Computed values

PBEsol run on α-cristobalite SiO₂(101) with OSi(CH3)3 and OH surface densities of 2.4 and 2.4 nm⁻², respectively, band of the rock of CH3 bonded to Si (the highest in wavenumber of 3 such; 3 modes per cell) at the reacting site after the step O-H* + SiMe3(NMe2) → O-SiMe3* + HNMe2, cell area 1.6 nm² (remark: such values missed their lab check in r2SCAN+rVV10; one of several forms of this termination; the product may have lower forms) finished: mean harmonic wavenumber weighted by IR intensity = 832 1/cm
LDA on r²SCAN+rVV10 geometries run on substrate-free HfO₂ film 8 cation layers thick, cut parallel to the (112) plane of the tetragonal P42/nmc crystal, planes indexed in a 3.6 Å × 3.6 Å × 5.2 Å cell, peroxide-type O adatom coverage of 1 per 36 Å² cell on each face (remark: not checked against measurements; the bare film is only metastable) finished: energy change on O₂ uptake by the bare film to form peroxide, per oxygen atom added (negative if favored) = -0.880 eV